Simulation summary

| Crystal | Symmetry | System | Functional | Remark | Result |
|---|---|---|---|---|---|
| Ni3Si4Zr2 | Cmce | after r2SCAN structural relaxation, unit cell with a < c < b | r²SCAN | - | ⟨v_F⟩ 4.02 ×10⁵ m/s |
| first transition state in the aqueous cleavage of the Si-O bond of SiF3-OSi(OH)3 (a cluster model of SiO2) by HF2⁻ with NH4⁺ | - | 3 further explicit waters, etchant at 1 mol/L, its parts already together, associative path; at this point: Si-F forms and H transfer | B3LYP-D4/C-PCM | - | Si(central)–O(leaving) bond length 1.589 angstrom; unsigned wavenumber of the imaginary mode 94 1/cm; Si-F distance (forming bond) 2.330 angstrom; angle between the forming bond and the leaving-group bond 83 deg |
| Tc + W system (two neutral atoms in free space) | - | lowest electronic state identified | scalar-relativistic r²SCAN | - | relative energy E_rel of the second-lowest vs. the lowest electronic configuration found at 0.35 Å 0.13 eV; relative energy E_rel of the second-lowest vs. the lowest electronic configuration found at 0.4 Å 0.10 eV; relative energy E_rel of the second-lowest vs. the lowest electronic configuration found at 0.45 Å 0.12 eV; relative energy E_rel of the second-lowest vs. the lowest electronic configuration found at 0.5 Å 0.25 eV; relative energy E_rel of the second-lowest vs. the lowest electronic configuration found at 0.6 Å 0.79 eV; relative energy E_rel of the second-lowest vs. the lowest electronic configuration found at 0.7 Å 0.39 eV |
| amorphous InGaZnO4 of low density (5.24 g/cm³) | - | O atom (neighbours Zn at 1.92 Å (which has 4 O), In at 2.07 Å (5 O), In at 2.13 Å (4 O); 2.62 Å from the defect) at an O vacancy holding two H (charge +1; as one H on metal and a hydroxyl; the missing O was bonded to 1 In, 1 Ga and 1 Zn; nearest metals Ga at 1.7 Å, Zn at 2.0 Å, Zn at 2.9 Å, In at 3.0 Å and In at 3.6 Å) | HSE06 on r²SCAN geometries | not checked against measurements; a learned potential made the glass | contact hyperfine parameter for O-17 -112 MHz; smallest-magnitude ¹⁷O A-tensor principal component -99.0 MHz; ¹⁷O hyperfine tensor eigenvalue of second-largest magnitude -100 MHz; principal value of A(¹⁷O) with the largest magnitude -137 MHz |
| Pd2Al3 | P-3m1 | antisite disorder, long-range order parameter 0.75, where 1 is ordered and 0 random | GGA-PBEsol | - | density of states at the Fermi level 0.28 states/(eV atom); energy per atom relative to the perfect crystal 0.135 eV atom⁻¹ |
| O in place of one Si atom 0.6 Å below the Si-terminated C54-TiSi2(111) surface | - | axes a < b < c, O relaxes off the site | rev-vdW-DF2 | the clean surface is partly reconstructed | O height above the topmost atoms of the clean surface -0.52 angstrom; O offset from the lattice site 0.95 angstrom; minimum O–Ti interatomic distance 1.93 angstrom; Bader charge on O -1.17 e; greatest distance moved by a host atom 0.55 angstrom |
| gas-phase reaction BMe2(OPh) → BMe2 + OPh | - | - | CCSD(T)//PBE0-D3(BJ) | not checked against measurements | bond dissociation enthalpy at 298 K 496.1 kJ mol⁻¹ |
| α-cristobalite SiO2(101) with 4.9 Q3 silanols (single Si-OH) per nm² | - | reaction O-H* + Ir(MeCp)(chd) → O-Ir(chd)* + MeCpH (first ligand exchange; chd = 1,3-cyclohexadiene), surface supercell of 1.63 nm² | HSE06-D3(BJ)//r²SCAN+rVV10 | not checked against measurements | ΔE_ads before reaction (negative if bound) -1.01 eV; ΔE_rxn from the separated reactants to the separated products 1.57 eV; E(separated products, best site found) − E(separated reactants) 1.18 eV; reaction energy ΔE, separated reactants → adsorbed products (before desorption) 0.15 eV; desorption energy of the volatile product 1.42 eV |
| gas-phase dissociation MnMe → Mn + CH3 | - | - | ωB97M-V//ωB97X-D3(BJ) | not checked against measurements; a ground state's spin is unsure | ΔE_diss(0 K) 1.18 eV |
| S + Ta system (two neutral atoms in free space) | - | lowest electronic state found, classical scattering, repulsive part of the potential, Ta projectile on a stationary S target, lab-frame energy | scalar-relativistic r²SCAN | not checked against measurements | nuclear stopping cross section at 664 eV 684 eV Å²; nuclear stopping cross section at 1993 eV 1270 eV Å²; nuclear stopping cross section at 6644 eV 2230 eV Å²; nuclear stopping cross section at 19932 eV 3450 eV Å² |
| a free-standing (011) film of 4 cation layers cut from polar orthorhombic (Pca21) HfO2 | - | polar axis c, 1×2 cell, with 1 × (O²⁻ added on the positive face and O²⁻ taken off on the negative face) per 74 Å² cell, faces named by its polarization as cut | r²SCAN+rVV10 | not checked against measurements; the film left that phase as it relaxed, and what it became depends on the search | layer-averaged bond length for cation layer 1 (layer 1 at the positive polar face) 2.080 angstrom; layer-averaged bond length for cation layer 2 (layer 1 at the positive polar face) 2.111 angstrom; layer-averaged bond length for cation layer 3 (layer 1 at the positive polar face) 2.104 angstrom; layer-averaged bond length for cation layer 4 (layer 1 at the positive polar face) 2.057 angstrom |
| Ru | P63/mmc | solute element Al at the (0001)-oriented free surface, Al adsorbed in an hcp hollow on the terrace, one atom per 8.1 Å of close-packed B-type step ({111}-like microfacet), unreconstructed stepped (01-19) surface, alternating A- and B-type steps, average terrace width 10.5 Å | GGA-PBEsol | - | height h above the ideal (unrelaxed) terrace 1.83 angstrom; d_min(Al-Ru) 2.47 angstrom |
| Si(100)-(2×1) slab, one OH plus one H per dimer, every OH on the same row side | - | etch step (*Si)2(*SiH)Si(OH) + HF(g) → (*Si)2SiF(OH) + *SiH2 (HF breaking the Si-Si dimer bond), cell area 1.18 nm² | r²SCAN+rVV10 | this method missed its lab check on barriers; a higher saddle may lie on the way; a lower path may exist | intrinsic barrier from the adsorbed state 1.83 eV; E_TS − E_separated reactants 1.10 eV; E_a,rev 2.61 eV |
| a-Al2O3 slab with 7.2 surface OH per nm² | - | reaction [C2H5O]* + Ru(tmm)(CO)3 → [C2H5O]Ru(tmm)(CO)2* + CO (Ru(tmm)(CO)3 = tricarbonyl(trimethylenemethane)ruthenium) at a full inhibitor layer of ethanol (bound by EtOH + OH* → C2H5O* + H2O; 5.4 per nm²), 10 Pa gas pressure, 1.11 nm² cell | transition-state theory on rev-vdW-DF2//r²SCAN+rVV10 | not checked against measurements; one patch of a glass that a learned potential made; the slab has a lower form; with estimated vibrations | Arrhenius parameter E_a for the rate constant from the adsorbed state at 250 °C 2.11 eV; log10 of the first-order rate constant for reaction of the adsorbed species, in s⁻¹, at 250 °C -8.3; log10 of the back-reaction rate constant in s⁻¹ at 250 °C 12.3; log10 γ (γ = reaction probability per collision) at 250 °C -22.4 |
| Hf0.5Zr0.5O2 in the tetragonal P42/nmc structure with Sc replacing 6.25% of the cations, charge-balanced by vacancies on 1.56% of the O sites | - | in-plane lattice fixed to the polar phase's (001) plane at -3% biaxial strain, most stable orientation of this phase, one Hf15Zr15Sc2O63 special quasirandom structure | DFT-LDA | not checked against measurements | mean optical dielectric constant 5.38 |
| amorphous oxide with a metal composition of In:Ga:Zn = 4:1:1 | - | In atom (bonded to 6 O; to 5 O without the defect; 3.32 Å from the defect) at interstitial H (charge +1; as a hydroxyl; nearest metals Zn at 2.3 Å, In at 2.6 Å, Ga at 2.7 Å, In at 2.7 Å and In at 2.9 Å) | r²SCAN | such values missed their lab check, which had only other elements; a learned potential made the glass; includes a lasting rearrangement of the glass | C_Q(¹¹⁵In) 261 MHz; quadrupolar asymmetry parameter η_Q 0.63 |